Simulation summary

PET-OMAD-S (machine-learned potential) run on ScZrGe [P4/nmm] finished: formation energy per atom = -0.8 eV/atom
TM run on VNbY2Se8 [I-4, #82] finished: formation energy per atom = -1.0 eV/atom
HSE run on Ga2InAu4 [R-3m, #166] (remark: doubtful: it includes the strain energy of another functional's geometry) finished: formation energy per atom = -0.1 eV/atom
HSE run on OsRuFe2P4 [Pm] (remark: doubtful) finished: formation energy per atom = -0.4 eV/atom
PET-OMat-S (machine-learned potential) run on Ir2FeTi3 [P4/mmm, #123] finished: formation energy per atom = -0.7 eV/atom
BEEF-vdW run on ZrSn2S4Se2 [C2/m] (remark: doubtful: it includes the strain energy of another functional's geometry) finished: formation energy per atom = -0.7 eV/atom
GGA-PBEsol run on Sc5CN4 [I4/m, #87] finished: formation energy per atom = -1.7 eV/atom
rVV10 run on ScClI2 [C2/m, #12] finished: formation energy per atom = -1.9 eV/atom
r²SCAN run on CuNiSrSi [P-6m2, #187] finished: formation energy per atom = -0.4 eV/atom
r2SCAN+rVV10 run on BiSbSeTe2 [Cm, #8], nanosheet, 1 ML (remark: doubtful: it includes the strain energy of another functional's geometry) finished: formation energy per atom = -0.2 eV/atom
vdW-DF2 run on AuSrP [P-6m2, #187] (remark: doubtful: it includes the strain energy of another functional's geometry) finished: formation energy per atom = -0.9 eV/atom
MACE-MPA-0 (machine-learned potential) run on AuNi4Sc [F-43m, #216] finished: formation energy per atom = -0.4 eV/atom
SOGGA11 run on Ni6PtPd5Fe2Mn2 [Fmmm, #69] (remark: doubtful: it includes the strain energy of another functional's geometry) finished: formation energy per atom = -0.1 eV/atom
HSE run on TlNaFr2Cl6 [Fm-3m, #225] finished: formation energy per atom = -1.6 eV/atom
rVV10 run on TaSn2SSe5 [Cm], sheet, 1 layer finished: formation energy per atom = -0.4 eV/atom
GGA-PBEsol run on Gd3YCu2O8 [Amm2] finished: formation energy per atom = -2.7 eV/atom
MACE-MPA-0 (machine-learned potential) run on Ni6TiSi3Ge [Amm2] finished: formation energy per atom = -0.5 eV/atom
r²SCAN run on FePt3Ni2 [P-1] finished: formation energy per atom = -0.2 eV/atom
LDA run on BiLaCa2O6 [R-3, #148] (remark: doubtful: it includes the strain energy of another functional's geometry) finished: formation energy per atom = -2.5 eV/atom
rev-vdW-DF2 run on CdGeBr4 [C2/m] finished: formation energy per atom = -0.9 eV/atom
HSE run on CoIrCaSi2 [I-4m2, #119] (remark: doubtful: it includes the strain energy of another functional's geometry) finished: formation energy per atom = -0.7 eV/atom
HSE run on CaPtZnAl2 [I4mm] (remark: doubtful: it includes the strain energy of another functional's geometry) finished: formation energy per atom = -0.7 eV/atom
r²SCAN run on ZnPt5Mn2 [Pbam, #55] finished: formation energy per atom = -0.6 eV/atom
r²SCAN run on Mo4Ta5 [I4/mmm, #139] finished: formation energy per atom = -0.2 eV/atom